Calculated properties

The (100) face of SrRuFeGe2 (#119) (6.1-Å-thick slab) was studied in GGA-PBEsol, where its vacuum work function equals 3.8 eV. The (11-20) face of CsTlZn2Sb2 (#164) (11.3-Å-thick slab) was studied in PBEsol+U, where its electron affinity (EA) equals 3.1 eV. Within HSE, the (100) face of Pb7Se6Te (#12) (13.6-Å-thick slab) is found to have a calculated minimum direct energy gap of 1.390 eV. FeCo3 (#221) was studied in MEAM (force field) (remark: doubtful: the cell and its end members may not have kept one structure), where its ΔE_mix vs. Fm-3m Fe and Fm-3m Co equals -53.17 meV/atom. Within LDA, a Ta dopant on a Hf site (Ta_Hf) in HfNb3O6 (#148) (1 in every 4 substituted) (remark: doubtful) is found to have a total spin moment per cell of 0.044 μB and a maximum atom-resolved spin moment of 0.004 μB. Within HSE, LaPt3B (#99) is found to have a compression modulus of 177 GPa. A Ti dopant on a Nb site (Ti_Nb) in NbSn5 (#51) (1 in every 4 substituted) was studied in r²SCAN, where its substitution energy E_sub equals -0.5 eV. Within N12, the (010) face of alpha-PbCl2-type MnF2 (10.5-Å-thick slab) (remark: not the ground state) is found to have a magnetic moment per atom of 1.7 μB/atom. Within r2SCAN+rVV10, the (100) face of Fr2SnI4 (#139) (9.2-Å-thick slab) (remark: doubtful: it includes the strain energy of another functional's geometry) is found to have a surface energy of 0.1 J m-2. Within HSE, a neutral F monovacancy (v_F) (site 2 of 2) in KBaVF6 (#156) (calculated in a cell of 27 atoms) (remark: doubtful) is found to have a calculated largest spacing between adjacent energy levels near the Fermi level of 3.078 eV. Within WC, the (110) face of orthorhombic PtGe (4.7-Å-thick slab) is found to have a vacuum work function of 4.8 eV. Within optPBE-vdW, Ni substituting for Au (site 1 of 2) in Au3Ag12Cu (P4/mmm) (1 in 6) is found to have a density of states within about 0.4 eV of the Fermi energy of 0.338 states/eV per atom. Ta2Ti3Pt3 (#65) was studied in GGA-PBEsol, where its E_f equals -0.6 eV/atom. Within r2SCAN+rVV10, a neutral Rh monovacancy (V_Rh) in CaRh2GaGe (#107) (25-atom host supercell, chemical potentials taken from the elemental phases) is found to have an E_f of 2.2 eV. Within MS1, A15 Nb3Al (#223) is found to have a density of states within about 0.4 eV of the Fermi energy of 1.210 states/eV per atom. Within r2SCAN+D3(BJ)-ATM, a neutral N monovacancy (V_N) (site 6 of 7) in YSc5InN7 (#8) (28-atom host supercell, chemical potentials taken from the elemental phases) is found to have an E_f of 2.7 eV.